Computed values

crystal; space group; system; functional; result
NbTaW2; Cmm2; -; PET-OMat-S (machine-learned potential); minimum optical phonon frequency ω_min at the Γ point (imaginary modes negative) 81.69 1/cm
Cu2ScAlO4; P2/m; -; DFT-PBEsol; "minimum optical phonon frequency ω_min at the Γ point (imaginary modes negative) 56.09 1/cm; ε_∞ (isotropic average) 6.006; directionally averaged long-wavelength refractive index 2.451"
ordered Sn0.5Si0.5O2; Cmmm; shear strain of +2.25% between the [001] and [010] directions; DFT (LDA); "minimum optical phonon frequency ω_min at the Γ point (imaginary modes negative) 135.8 1/cm; ε_∞ (isotropic average) 4.035; directionally averaged long-wavelength refractive index 2.009"
wurtzite InN; -; -; DFT-PBEsol; minimum optical phonon frequency ω_min at the Γ point (imaginary modes negative) 83.00 1/cm
ZnPbTe2; R-3m; -; DFT-PBEsol; minimum optical phonon frequency ω_min at the Γ point (imaginary modes negative) 18.35 1/cm
SnCu3Pt3Sb; Pmm2; -; SevenNet-l3i5 (machine-learned potential); minimum optical phonon frequency ω_min at the Γ point (imaginary modes negative) 34.28 1/cm
PbO; -; 2D sheet; DFT-PBEsol; minimum optical phonon frequency ω_min at the Γ point (imaginary modes negative) 53.07 1/cm
WTeS; -; 2D sheet; DFT-PBEsol; minimum optical phonon frequency ω_min at the Γ point (imaginary modes negative) 88.88 1/cm
MgZnSe2; R-3m; at 1.5 GPa; PET-MAD-S 1.6 (machine-learned potential); minimum optical phonon frequency ω_min at the Γ point (imaginary modes negative) 71.94 1/cm
ordered In0.5Al0.5P0.5As0.5; R3m; -; DFT-PBEsol; minimum optical phonon frequency ω_min at the Γ point (imaginary modes negative) 66.12 1/cm
TaCr; Cmmm; -; DFT-PBEsol; minimum optical phonon frequency ω_min at the Γ point (imaginary modes negative) 213.9 1/cm
vacancy-ordered double perovskite SnCs2Cl6; -; under biaxial strain of -3% in the (110) plane, other dimensions fixed; DFT-PBE; minimum optical phonon frequency ω_min at the Γ point (imaginary modes negative) 37.71 1/cm
Sr2HfSnO6; I4/m; -; DFT-PBEsol; "minimum optical phonon frequency ω_min at the Γ point (imaginary modes negative) -72.18 1/cm; ε_∞ (isotropic average) 4.264; directionally averaged long-wavelength refractive index 2.065; double refraction (n_e − n_o) 0.031"
w-BN; P6_3mc; biaxial ε_∥ = +1.5%, (0001) plane; non-SCC DFTB (tight binding); minimum optical phonon frequency ω_min at the Γ point (imaginary modes negative) 458.0 1/cm
GaAl2ScO6; R3; -; DFT-PBEsol; "minimum optical phonon frequency ω_min at the Γ point (imaginary modes negative) 193.3 1/cm; ε_∞ (isotropic average) 3.991; directionally averaged long-wavelength refractive index 1.998; double refraction (n_e − n_o) -0.030"
half-Heusler BiPtY; -; uniaxially strained by +2% along [111], zero transverse strain; optB88-vdW; minimum optical phonon frequency ω_min at the Γ point (imaginary modes negative) 105.9 1/cm
hcp Y; P63/mmc; +1.2% biaxial strain in the (0001) plane; PET-OMat-S (machine-learned potential); minimum optical phonon frequency ω_min at the Γ point (imaginary modes negative) 81.12 1/cm
Ni7Ge2Si2; P3m1; -; PET-OMat-S (machine-learned potential); minimum optical phonon frequency ω_min at the Γ point (imaginary modes negative) 44.10 1/cm
α-quartz SiO2; -; biaxial ε_∥ = +1.5%, (0001) plane; PET-OMAD-S (machine-learned potential); minimum optical phonon frequency ω_min at the Γ point (imaginary modes negative) 113.2 1/cm
Li2HOI; Pnma; shear strain of +5.4% between the [100] and [010] directions; DFT-PBE; "minimum optical phonon frequency ω_min at the Γ point (imaginary modes negative) 31.12 1/cm; ε_∞ (isotropic average) 2.769; directionally averaged long-wavelength refractive index 1.664"
hcp Cu; P63/mmc; +2.4% biaxial strain in the (11-20) plane; DFT-PBE; minimum optical phonon frequency ω_min at the Γ point (imaginary modes negative) 101.3 1/cm
tausonite (TiSrO3); -; uniaxial [111] strain of +1.6%; PBE+U; minimum optical phonon frequency ω_min at the Γ point (imaginary modes negative) 90.14 1/cm
ZrAl2BaO6; R32; -; MACE-MPA-0+D3(BJ) (machine-learned potential); minimum optical phonon frequency ω_min at the Γ point (imaginary modes negative) -252.5 1/cm
ordered Hf0.5Zr0.25Ti0.25Si; Pm; -; PET-MAD-S 1.6 (machine-learned potential); minimum optical phonon frequency ω_min at the Γ point (imaginary modes negative) 109.7 1/cm
GaTlS2; -; 2D sheet, in-plane ε_xx = ε_yy = -1%; PET-MAD-S 1.6 (machine-learned potential); minimum optical phonon frequency ω_min at the Γ point (imaginary modes negative) 47.10 1/cm
MgScAgTl; F-43m; -; PET-OMat-S (machine-learned potential); minimum optical phonon frequency ω_min at the Γ point (imaginary modes negative) 73.98 1/cm
CdCaO2; P4/mmm; biaxial ε_∥ = +1.2%, (001) plane; PET-OMAD-S (machine-learned potential); minimum optical phonon frequency ω_min at the Γ point (imaginary modes negative) 126.7 1/cm
half-Heusler ScNiSb; F-43m; -; DFT-PBE; minimum optical phonon frequency ω_min at the Γ point (imaginary modes negative) 193.9 1/cm
ordered Ge0.75Si0.25; P-3m1; uniaxial [0001] strain of +0.8%; GFN1-xTB (tight binding); minimum optical phonon frequency ω_min at the Γ point (imaginary modes negative) 47.01 1/cm
MoZrHf2Si4; Pmmm; -; PET-OMAD-S (machine-learned potential); minimum optical phonon frequency ω_min at the Γ point (imaginary modes negative) -132.0 1/cm
CuAgSe; Cmcm; shear strain of +3.6% between the [001] and [100] directions; DFT-r2SCAN; minimum optical phonon frequency ω_min at the Γ point (imaginary modes negative) 18.49 1/cm
L10 NiCo; -; -; DFT-r2SCAN; minimum optical phonon frequency ω_min at the Γ point (imaginary modes negative) 190.5 1/cm